According to transition-state theory on HSE06-D3(BJ)//r2SCAN+rVV10, the reaction Ge-H* + ZnEt2 → Ge-Et* + ZnHEt (ligand's swap with surface hydrogen) on Ge(100)-(2×1) with H-Ge-Ge-H surface dimers (1.28 nm² cell) (remark: not checked against measurements) has a log10[k(100 °C)/s⁻¹], starting from the adsorbed state of -7.5, a log10[k(200 °C)/s⁻¹], starting from the adsorbed state of -3.4, a log10[k(300 °C)/s⁻¹], starting from the adsorbed state of -0.7 and a log10[k(400 °C)/s⁻¹], starting from the adsorbed state of 1.2.
At the transition-state theory on r2SCAN+rVV10 level, the reaction SiH3* → SiH2* + H* (decomposition of an adsorbed fragment; the group's H moves to a surface As atom that is three or more bonds from its site, and its Si atom bonds to a surface Ga atom that is two bonds from its site) at a threefold atom at the trench's edge and the dimer atom that it bears (Ga-SiH3 and As-H) on otherwise clean GaAs(001)-β2(2×4) surface (2.55 nm² cell) (remark: this method missed its lab check on barriers) shows a log k (base 10, s⁻¹), 400 °C of -0.1, a log k (base 10, s⁻¹), 550 °C of 2.1 and a log k (base 10, s⁻¹), 700 °C of 3.7.
At the transition-state theory on r2SCAN+rVV10 level, the reaction N-H* + AlH3(NMe3) → N-AlH2(NMe3)* + H2 (first ligand exchange) on β-Si3N4(0001) with NH2 at 6.0 × 10¹⁴ cm⁻² and NH at 6.0 × 10¹⁴ cm⁻² (1.50 nm² cell) (remark: this method missed its lab check on barriers) shows a base-10 log of the elementary-step rate constant, in s⁻¹, from the adsorbed initial state at 100 °C of -0.5, a base-10 log of the elementary-step rate constant, in s⁻¹, from the adsorbed initial state at 200 °C of 2.3, a base-10 log of the elementary-step rate constant, in s⁻¹, from the adsorbed initial state at 300 °C of 4.1 and a base-10 log of the elementary-step rate constant, in s⁻¹, from the adsorbed initial state at 400 °C of 5.4.
According to transition-state theory on RPBE//r2SCAN+rVV10, the reaction O-H* + O-NbF4* → (O)2NbF3* + HF (later ligand exchange; following O-H* + NbF5 → O-NbF4* + HF; the grafted Nb is bonded to one O and one OH of the surface) on non-crystalline SiO2 with 4.1 surface OH per nm² (1.45 nm² cell) (remark: r2SCAN+rVV10 missed its lab check on barriers; a lower path may exist; one patch of a glass that a learned potential made; the saddle may be that of another motion) has a log k (base 10, s⁻¹), 100 °C of -0.1, a log k (base 10, s⁻¹), 200 °C of 2.8, a log k (base 10, s⁻¹), 300 °C of 4.7 and a log k (base 10, s⁻¹), 400 °C of 6.1.
According to transition-state theory on HSE06-D3(BJ)//r2SCAN+rVV10, the reaction H* + H* → H2(g) (recombinative desorption) at neighbouring atoms of two dimers in one row (Ge-H and Si-H) on H/Ge(001)-(2×1) (2.56 nm² cell) (remark: r2SCAN+rVV10 missed its lab check on barriers) has a log k (base 10, s⁻¹), 300 °C of -4.1, a log k (base 10, s⁻¹), 400 °C of -1.4 and a log k (base 10, s⁻¹), 500 °C of 0.5.
According to transition-state theory on r2SCAN+rVV10, the reaction CH3* + H* → CH4(g) (recombinative desorption) at two top atoms that face each other across a trough (Ga-CH3 and Sb-H) on otherwise bare GaSb(110) (1.58 nm² cell) (remark: this method missed its lab check on barriers) has a log k (base 10, s⁻¹), 400 °C of 4.8, a log k (base 10, s⁻¹), 550 °C of 6.2 and a log k (base 10, s⁻¹), 700 °C of 7.1.
According to transition-state theory on rev-vdW-DF2//r2SCAN+rVV10, the reaction O-H* + TaF5 → O-TaF4* + HF (first ligand exchange) on hydroxylated α-Al2O3(0001), with 15.3 bridging OH per nm² (1.37 nm² cell) (remark: r2SCAN+rVV10 missed its lab check on barriers) has a base-10 log of the elementary-step rate constant, in s⁻¹, from the adsorbed initial state at 100 °C of 2.5, a base-10 log of the elementary-step rate constant, in s⁻¹, from the adsorbed initial state at 200 °C of 4.3, a base-10 log of the elementary-step rate constant, in s⁻¹, from the adsorbed initial state at 300 °C of 5.5 and a base-10 log of the elementary-step rate constant, in s⁻¹, from the adsorbed initial state at 400 °C of 6.3.
According to transition-state theory on r2SCAN+rVV10, the reaction O-H* + InMe3 → O-InMe2* + CH4 (first ligand exchange) on hydroxylated monoclinic ZrO2(001), with 7.5 bridging OH per nm² (1.07 nm² cell) (remark: this method missed its lab check on barriers) has a base-10 log of the elementary-step rate constant, in s⁻¹, from the adsorbed initial state at 100 °C of 7.9, a base-10 log of the elementary-step rate constant, in s⁻¹, from the adsorbed initial state at 200 °C of 9.1, a base-10 log of the elementary-step rate constant, in s⁻¹, from the adsorbed initial state at 300 °C of 9.9 and a base-10 log of the elementary-step rate constant, in s⁻¹, from the adsorbed initial state at 400 °C of 10.4.
At the transition-state theory on HSE06-D3(BJ)//r2SCAN+rVV10 level, the reaction Si(SiH3)4(g) → Si(SiH3)3* + SiH3* (dissociative adsorption) at neighbouring atoms of two dimers in one row (bare Si and bare Si) on otherwise hydrogen-terminated Si(001) 2x1 surface (2.36 nm² cell) (remark: r2SCAN+rVV10 missed its lab check on barriers; a lower path may exist) shows a log10[k(400 °C)/s⁻¹], starting from the adsorbed state of 8.8, a log10[k(600 °C)/s⁻¹], starting from the adsorbed state of 9.7, a log10[k(800 °C)/s⁻¹], starting from the adsorbed state of 10.2 and a log10[k(1000 °C)/s⁻¹], starting from the adsorbed state of 10.6.
According to transition-state theory on ωB97M-V//r2SCAN+rVV10, the ligand transfer O* + BF3 → O-BF2* + F*, which hands F to a top Zn atom (originally bonded to 3 O) on pristine wurtzite ZnO(10-10) (1.34 nm² cell) (remark: not checked against measurements; a higher saddle may lie on the way; the saddle covers only a later part of the step) has a log10 of the kinetic constant in s⁻¹ for the adsorbed molecule passing over the barrier at 150 °C of 7.3, a log10 of the kinetic constant in s⁻¹ for the adsorbed molecule passing over the barrier at 250 °C of 8.5 and a log10 of the kinetic constant in s⁻¹ for the adsorbed molecule passing over the barrier at 350 °C of 9.3.